Calculated properties

Calculations on Fe9Co7 (Pm-3m, #221) ([110] axis strained uniaxially by -0.8%) with GGA-PBE yield a density of states within about 0.4 eV of the Fermi level of 0.629 states/eV per atom, a spin polarisation near the Fermi level of -45.26 %, a largest spin moment on one atom of 2.759 μB, an energy relative to the unstrained cell of 0.622 meV/atom and a uniaxial stress, positive in tension of -2.085 GPa.
With GGA-PBE, we obtain for TiVO4 (P-421m, #113) ([001] axis strained uniaxially by -3%) a density of states within about 0.4 eV of the Fermi level of 0.383 states/eV per atom, a spin polarisation near the Fermi level of 79.48 % and a largest spin moment on one atom of 0.709 μB.
With GGA-PBEsol, we obtain for TiMo3Co8 (P-4m2, #115) a density of states within about 0.4 eV of the Fermi level of 1.587 states/eV per atom, a spin polarisation near the Fermi level of -12.53 % and a largest spin moment on one atom of 0.568 μB.
With r2SCAN+D3(BJ), we obtain for In (indium metal) (R-3m, #166) a density of states within about 0.4 eV of the Fermi level of 0.396 states/eV per atom.
Calculations on Co3GeSnS2 (R-3m) (spins ferromagnetic) with r²SCAN yield a density of states within about 0.4 eV of the Fermi level of 0.370 states/eV per atom, a spin polarisation near the Fermi level of 53.19 % and a largest spin moment on one atom of 0.406 μB.
With LDA (VWN), we obtain for CoPt2Ni3Si6 (P4mm, #99) ((001) biaxial strain, ε = -0.5%) a density of states within about 0.4 eV of the Fermi level of 0.286 states/eV per atom.
With GGA-PBEsol, we obtain for HfZrNbN3 (P-3m1, #164) a density of states within about 0.4 eV of the Fermi level of 0.343 states/eV per atom.
Calculations on HfV3O8 (Pmmm, #47) with GGA-PBEsol yield a density of states within about 0.4 eV of the Fermi level of 0.546 states/eV per atom and a spin polarisation near the Fermi level of 93.27 %.
Calculations on ordered HfS0.5Se0.5Te (Cm, #8) ((100) in-plane biaxial strain of -3%, no out-of-plane cell relaxation) with LDA yield a density of states within about 0.4 eV of the Fermi level of 0.261 states/eV per atom.
Calculations on HfTiV2O8 (Cmm2) (+1% biaxial strain in the (010) plane) with r²SCAN yield a density of states within about 0.4 eV of the Fermi level of 0.250 states/eV per atom, a spin polarisation near the Fermi level of 99.57 %, a largest spin moment on one atom of 1.102 μB, an energy relative to the unstrained cell of 10.06 meV/atom and a mean in-plane stress, positive in tension of 5.333 GPa.
Calculations on NaBiSTe (Pmm2) with LDA yield a density of states within about 0.4 eV of the Fermi level of 0.242 states/eV per atom.
Calculations on Ge2Si9C (P3m1, #156) ((0001) biaxial strain, ε = -0.8%) with GFN1-xTB (tight binding) yield a density of states within about 0.4 eV of the Fermi level of 0.151 states/eV per atom, an energy relative to the unstrained cell of 1.588 meV/atom and a mean in-plane stress, positive in tension of -1.567 GPa.
Calculations on Hf2VN3 (P21/m) (no spin) with LDA yield a density of states within about 0.4 eV of the Fermi level of 0.457 states/eV per atom.
Calculations on W5Ge3 (I4/mcm, #140) with GGA-PBEsol (remark: doubtful: the average over energy may be far from the value at the Fermi level itself, and can even change the other way) yield a density of states within about 0.4 eV of the Fermi level of 0.624 states/eV per atom.
Calculations on Au5CuSn6 (P-3m1) with LDA yield a density of states within about 0.4 eV of the Fermi level of 0.341 states/eV per atom.
With rev-vdW-DF2, we obtain for HfZr2VSe8 (P3m1, #156) (keeping the HfZr2VS8 lattice) a density of states within about 0.4 eV of the Fermi level of 0.350 states/eV per atom, a spin polarisation near the Fermi level of 38.13 % and a largest spin moment on one atom of 1.169 μB.
Calculations on NbVO4 (Pmn21, #31) ([010] axis strained uniaxially by +2.25%) with GGA-PBE yield a density of states within about 0.4 eV of the Fermi level of 0.431 states/eV per atom, a spin polarisation near the Fermi level of 68.65 % and a largest spin moment on one atom of 1.661 μB.
Calculations on ordered Sn0.125Ge0.625Si0.25 (P3m1, #156) (20% unlike-species pairs, P3m1 ordering) with LDA yield a density of states within about 0.4 eV of the Fermi level of 0.101 states/eV per atom.
With GGA-PBEsol, we obtain for Co4NiSi10 (I4/m, #87) ((001) biaxial strain, ε = -0.75%) a density of states within about 0.4 eV of the Fermi level of 0.279 states/eV per atom, an energy relative to the unstrained cell of 0.952 meV/atom and a mean in-plane stress, positive in tension of -1.638 GPa.
With SCAN, we obtain for ZrSi5C3Ge3 (Pm, #6) a density of states within about 0.4 eV of the Fermi level of 0.278 states/eV per atom.
With LDA, we obtain for simple cubic elemental silicon (remark: doubtful) a density of states within about 0.4 eV of the Fermi level of 0.426 states/eV per atom.
Calculations on ordered HfSe1.25Te0.75 (Cm, #8) (33% unlike-species pairs, Cm ordering) with optB88-vdW yield a density of states within about 0.4 eV of the Fermi level of 0.185 states/eV per atom.
With GGA-PBEsol, we obtain for Mg14AlSb (P-6m2) a density of states within about 0.4 eV of the Fermi level of 0.404 states/eV per atom.
Calculations on ordered Cu2Sn0.5Si0.5O4 (P2/m, #10) ((001) biaxial strain, ε = -3%) with GGA-PBE (remark: doubtful: the average over energy may be far from the value at the Fermi level itself, and can even change the other way) yield a density of states within about 0.4 eV of the Fermi level of 0.549 states/eV per atom.
With optB86b-vdW, we obtain for MoTiCN (Pm) (on the lattice of CrTiCN) a density of states within about 0.4 eV of the Fermi level of 0.315 states/eV per atom.
Calculations on Ta2NbC3 (P-6m2) (-3% uniaxial strain along [0001], other dimensions held) with r²SCAN yield a density of states within about 0.4 eV of the Fermi level of 0.391 states/eV per atom.
Calculations on InNaO (P4/mmm, #123) with GGA-PBEsol yield a density of states within about 0.4 eV of the Fermi level of 0.231 states/eV per atom and a highest zone-centre vibration of the computed cell of 322.9 cm⁻¹.
With GGA-PBEsol, we obtain for Lu2CoAl8 (P4/mmm, #123) (applied [100]–[001] shear of +2.25%) a density of states within about 0.4 eV of the Fermi level of 0.319 states/eV per atom, an energy relative to the unstrained cell of 1.939 meV/atom and a shear stress of 1.619 GPa.
With GGA-PBEsol, we obtain for TiMoN2 (P-3m1, #164) (62% unlike-species pairs, P-3m1 ordering) a density of states within about 0.4 eV of the Fermi level of 0.377 states/eV per atom and an energy relative to the Cc order of -3.243 meV/atom.
Calculations on TaMnFe (Amm2, #38) with r²SCAN yield a density of states within about 0.4 eV of the Fermi level of 0.930 states/eV per atom, a spin polarisation near the Fermi level of 22.79 % and a largest spin moment on one atom of 1.984 μB.
With r²SCAN, we obtain for HfZrN2 (P-3m1) a density of states within about 0.4 eV of the Fermi level of 0.309 states/eV per atom.
Calculations on ordered SbGa0.5Al0.5N2 (P3m1, #156) with LDA yield a density of states within about 0.4 eV of the Fermi level of 0.229 states/eV per atom.